We ran DFT (PBE) on MnCoNi$_{2}$ [Pmmm] (-1.6% biaxial strain in the (001) plane) (remark: not the ground state) and found that its density of states within about 0.2 eV of the Fermi level is 1.005 states/eV per atom, its mean Fermi velocity is 2.488 10⁵ m/s, its spin polarisation near the Fermi level is -15.10 %, its largest spin moment on one atom is 3.035 μB, its energy relative to the unstrained cell is 6.506 meV/atom and its mean in-plane stress, positive in tension is -5.269 GPa.